Relaxed structures from a DFT study of one N atom on free-standing graphene with a divacancy

They can include metastable forms, forms that only their symmetry keeps from distorting, and reference structures, such as a clean host or a free molecule. Many lattices were held, and may come from another functional. Learned potentials proposed many of the starting structures, and made any amorphous part.

A sheet (70 C and 1 N atoms, net moment 3 μB), relaxed in r2SCAN+rVV10:
71
Lattice="14.7365 0 0 -7.3683 12.7622 0 0 0 14" pbc="T T F"
C 1.768 0.018 5.688
C 4.292 0.301 5.692
C 6.747 0.348 5.692
C 9.193 0.386 5.692
C 11.636 0.451 5.689
C -0.871 1.543 5.686
C 1.689 1.476 5.686
C 4.234 1.71 5.69
C 6.702 1.772 5.692
C 9.138 1.801 5.692
C 11.538 1.845 5.69
C 0.43 2.203 5.685
C 2.953 2.321 5.688
C 5.464 2.464 5.691
C 7.916 2.502 5.692
C 10.345 2.534 5.691
C 12.795 2.457 5.689
C 0.531 3.72 5.687
C 2.998 3.786 5.688
C -1.888 3.87 5.69
C 5.475 3.888 5.69
C 7.926 3.93 5.692
C 10.376 3.945 5.692
C -0.639 4.524 5.689
C 1.777 4.491 5.688
C 4.237 4.569 5.689
C 6.705 4.635 5.691
C 11.629 4.606 5.691
C 9.158 4.653 5.692
C -3.075 6.019 5.692
C -0.601 5.965 5.69
C 1.836 5.956 5.689
C 4.29 6.03 5.689
C 6.737 6.074 5.69
C 9.183 6.069 5.692
C -1.82 6.692 5.691
C 0.627 6.687 5.69
C 3.074 6.732 5.689
C 10.439 6.742 5.693
C 5.528 6.805 5.689
C 7.965 6.796 5.691
C -1.794 8.109 5.693
C 0.658 8.126 5.691
C -4.265 8.156 5.693
C 3.126 8.192 5.689
C 8.003 8.238 5.691
C 5.587 8.27 5.689
C -3.013 8.816 5.694
C -0.562 8.831 5.692
C 1.889 8.873 5.69
C 9.252 8.892 5.693
C 4.366 8.975 5.688
C 6.833 9.042 5.689
C -2.981 10.227 5.694
C -5.431 10.304 5.692
C -0.553 10.259 5.693
C 1.9 10.297 5.691
C 4.411 10.44 5.688
C 6.933 10.559 5.687
C -4.174 10.916 5.693
C -1.774 10.961 5.694
C 0.662 10.99 5.693
C 3.13 11.051 5.69
C 8.235 11.219 5.689
C 5.675 11.286 5.686
C -4.273 12.311 5.692
C -1.829 12.376 5.693
C 0.617 12.414 5.693
C 3.072 12.46 5.691
C 5.595 12.743 5.686
N 14.691 0.057 8.315

A sheet (70 C and 1 N atoms, net moment 1 μB), relaxed in r2SCAN+rVV10:
71
Lattice="14.7365 0 0 -7.3683 12.7622 0 0 0 14" pbc="T T F"
C 1.77 0.054 0.021
C 4.291 0.316 0.019
C 6.741 0.35 0.017
C 9.18 0.371 0.014
C 11.602 0.406 0.012
N 13.985 0.433 0.017
C 1.727 1.557 0.021
C 4.256 1.727 0.02
C -0.731 1.755 0.016
C 6.718 1.772 0.017
C 9.163 1.793 0.013
C 11.596 1.813 0.011
C 0.555 2.389 0.019
C 2.987 2.358 0.021
C 5.485 2.468 0.019
C 7.939 2.497 0.015
C 10.376 2.517 0.012
C 12.817 2.511 0.013
C 0.593 3.823 0.02
C 3.026 3.819 0.022
C -1.88 3.914 0.014
C 5.496 3.891 0.02
C 7.947 3.919 0.017
C 10.397 3.929 0.014
C -0.625 4.575 0.017
C 1.823 4.555 0.021
C 4.264 4.579 0.022
C 6.723 4.626 0.019
C 9.174 4.638 0.016
C 11.637 4.626 0.014
C -3.076 6.035 0.016
C -0.603 5.995 0.019
C 1.849 5.992 0.021
C 4.299 6.025 0.022
C 6.746 6.056 0.021
C 9.192 6.057 0.018
C -1.827 6.712 0.017
C 0.63 6.709 0.02
C 3.078 6.73 0.022
C 10.435 6.749 0.018
C 5.534 6.779 0.022
C 7.973 6.777 0.02
C -1.808 8.126 0.019
C 0.645 8.135 0.02
C -4.277 8.16 0.019
C 3.103 8.164 0.022
C 5.574 8.232 0.022
C 8.001 8.212 0.021
C -3.028 8.83 0.019
C -0.579 8.842 0.019
C 1.873 8.861 0.02
C 4.335 8.906 0.022
C 9.239 8.887 0.02
C 6.82 8.996 0.022
C -3.002 10.241 0.019
C -5.455 10.304 0.021
C -0.574 10.265 0.019
C 1.875 10.286 0.018
C 4.354 10.337 0.02
C 6.883 10.487 0.021
C -4.197 10.931 0.02
C -1.793 10.969 0.019
C 0.641 10.988 0.017
C 3.093 11.015 0.017
C 5.576 11.086 0.019
C 8.206 11.201 0.021
C -4.284 12.334 0.02
C -1.838 12.386 0.018
C 0.603 12.408 0.016
C 3.038 12.432 0.014
C 5.482 12.517 0.016
